| formula | symmetry | case | theory | result | observed |
|---|---|---|---|---|---|
| beta-GaCo | - | no spin | DFT (r2SCAN) | ρ<sub>calc</sub> 9.29 g/cm³; cohesive energy per atom 3.94 eV per atom; total DOS at the Fermi energy 0.48 per eV per atom | - |
| monoclinic PdHg<sub>2</sub>Tl<sub>2</sub>Cl<sub>8</sub> | C2/m, #12 | - | r²SCAN+rVV10 | ρ<sub>calc</sub> 5.87 g/cm³; signed distance to the hull of all other phases (positive above) -15 meV/atom; cohesive energy per atom 2.59 eV per atom | - |
| orthorhombic HfMgCs<sub>2</sub>Te<sub>4</sub> | C222, #21 | - | r²SCAN+rVV10 | ρ<sub>calc</sub> 4.87 g/cm³; signed distance to the hull of all other phases (positive above) 51 meV/atom; cohesive energy per atom 3.65 eV per atom | - |
| monoclinic VBr<sub>2</sub>Cl | C2/m, #12 | - | r²SCAN+U+rVV10 | ρ<sub>calc</sub> 3.87 g/cm³; signed distance to the hull of all other phases (positive above) 4 meV/atom | - |
| monoclinic Mn<sub>2</sub>O<sub>6</sub>Se | C2, #5 | - | r²SCAN+U+rVV10 | ρ<sub>calc</sub> 4.65 g/cm³; signed distance to the hull of all other phases (positive above) 103 meV/atom | - |
| rhombohedral Be<sub>2</sub>PH | R-3m, #166 | - | DFT (r2SCAN) | ρ<sub>calc</sub> 1.72 g/cm³; signed distance to the hull of all other phases (positive above) 112 meV/atom; cohesive energy per atom 3.46 eV per atom | - |
| hexagonal Mn<sub>4</sub>Sr<sub>3</sub>O<sub>9</sub> | P-6m2, #187 | - | r²SCAN+U | ρ<sub>calc</sub> 5.22 g/cm³; signed distance to the hull of all other phases (positive above) 99 meV/atom | - |
| NaTl2Fe3O6 | P1 | - | DFT (r2SCAN) | ρ<sub>calc</sub> 5.60 g/cm³; cohesive energy per atom 4.45 eV per atom | - |
| Bi2MnTe4 | R-3m | - | DFT (r2SCAN) | ρ<sub>calc</sub> 7.03 g/cm³; signed distance to the hull of all other phases (positive above) 18 meV/atom; cohesive energy per atom 2.75 eV per atom | - |
| hexagonal cadmium cyanamide (CdCN<sub>2</sub>) | P6<sub>3</sub>/mmc, #194 | - | r²SCAN+rVV10 | ρ<sub>calc</sub> 4.85 g/cm³; cohesive energy per atom 4.70 eV per atom | - |
| Na₂Mn(CO₃)₂ | R-3m, rhombohedral | - | r²SCAN+U | ρ<sub>calc</sub> 2.97 g/cm³; signed distance to the hull of all other phases (positive above) 25 meV/atom | - |
| Y2MgCo2 | P4/mbm | - | DFT (r2SCAN) | ρ<sub>calc</sub> 5.07 g/cm³; cohesive energy per atom 3.93 eV per atom; total DOS at the Fermi energy 0.651 per eV per atom | - |
| CaCe₂PbN | P4/mmm, tetragonal | - | DFT (r2SCAN) | ρ<sub>calc</sub> 7.25 g/cm³; signed distance to the hull of all other phases (positive above) 12 meV/atom; cohesive energy per atom 4.60 eV per atom; total DOS at the Fermi energy 0.51 per eV per atom | - |
| rhombohedral Cu<sub>7</sub>Ca<sub>2</sub>S<sub>8</sub> | R-3m, #166 | no spin | DFT (r2SCAN) | ρ<sub>calc</sub> 4.51 g/cm³; cohesive energy per atom 3.92 eV per atom; total DOS at the Fermi energy 0.16 per eV per atom | - |
| monoclinic potassium yttrium carbonate (KY(CO<sub>3</sub>)<sub>2</sub>) | C2/c, #15 | - | DFT (r2SCAN) | ρ<sub>calc</sub> 3.17 g/cm³; cohesive energy per atom 6.05 eV per atom | - |
| monoclinic lutetium(III) hydroxide (Lu(OH)<sub>3</sub>) | Pm, #6 | - | r²SCAN+D4 | ρ<sub>calc</sub> 5.50 g/cm³; signed distance to the hull of all other phases (positive above) 53 meV/atom | - |
| AgAuF4 | P4/mbm | - | rev-vdW-DF2 | ρ<sub>calc</sub> 6.99 g/cm³; signed distance to the hull of all other phases (positive above) 13 meV/atom | - |
| CH2P2Cl4 | C2 | - | r²SCAN+D4 | ρ<sub>calc</sub> 1.72 g/cm³ | - |
| monoclinic magnesium metaborate (MgB<sub>2</sub>O<sub>4</sub>) | P2<sub>1</sub>/c, #14 | - | DFT (r2SCAN) | ρ<sub>calc</sub> 2.87 g/cm³; cohesive energy per atom 6.34 eV per atom | - |
| NaScF4 | P2/c | - | DFT (r2SCAN) | ρ<sub>calc</sub> 2.95 g/cm³; cohesive energy per atom 5.28 eV per atom | - |
| beta-gallium oxyhydroxide | - | - | r²SCAN+D4 | ρ<sub>calc</sub> 5.47 g/cm³; signed distance to the hull of all other phases (positive above) 11 meV/atom | GaO(OH) (orthorhombic, Pnma): density = 5.23 g/cm³ (298 K) |
| monoclinic Be<sub>2</sub>Os<sub>2</sub>MnV<sub>3</sub> | C2, #5 | - | DFT (r2SCAN) | ρ<sub>calc</sub> 10.46 g/cm³; cohesive energy per atom 5.41 eV per atom; total DOS at the Fermi energy 0.47 per eV per atom | - |
| orthorhombic Mn<sub>3</sub>Rb<sub>3</sub>O<sub>2</sub>F<sub>8</sub> | Amm2, #38 | - | r²SCAN+U | ρ<sub>calc</sub> 4.30 g/cm³; signed distance to the hull of all other phases (positive above) 101 meV/atom | - |
| hexagonal FeVSb | P6<sub>3</sub>/mmc, #194 | - | DFT (PBEsol) | ρ<sub>calc</sub> 8.92 g/cm³; total DOS at the Fermi energy 1.24 per eV per atom | - |